Simulation summary

WC gives LiCu2TaSe2S2 (P2, #3) (remark: doubtful) a hole mass (harmonic mean over directions) of 0.780 m_e.
TM gives a sheet of BiRhBr6 (C2) (1 layer) (remark: doubtful) a hole mass (harmonic mean over directions) of 4.935 m_e.